First-principles data

ordered In₀.₈₇₅Al₀.₁₂₅P₀.₈₇₅As₀.₁₂₅ (Pm), neutral point defect v_P (site 6 of 7), 32-atom supercell / r2SCAN / mean outward shift of the defect site's first shell of neighbours -0.150 Å / largest shift of a host atom 0.465 Å
Ca₂MgPt₂ (100) surface (Immm), thickness t = 8.6 Å / HSEsol / calculated band gap 0.0 eV
Pb₂CdS₂Se (010) surface (P1), thickness t = 4.2 Å / HSE06 / calculated smallest direct gap 2.442 eV
Zr2PtGe2 (P4/mbm) / PBEsol (remark: doubtful: the average over energy may be far from the value at the Fermi level itself, and can even change the other way) / density of states within about 0.4 eV of the Fermi level 0.480 states/eV per atom
YScZn6 (P4/mmm) / MS1 / density of states within about 0.4 eV of the Fermi level 0.284 states/eV per atom
TiTaNb₆ (Amm2), neutral point defect Hᵢ, 32 atoms per supercell, pure elements as reference / HSE06 (remark: doubtful: it includes the strain energy of another functional's geometry) / formation energy -0.7 eV
CsCl-type TiRu, point defect Rh_Ti, 1 out of 16 / PET-MAD-S 1.6 (machine-learned potential) / substitution energy 1.8 eV
D022 Pd₃In / optB86b-vdW / density of states within about 0.4 eV of the Fermi level 0.572 states/eV per atom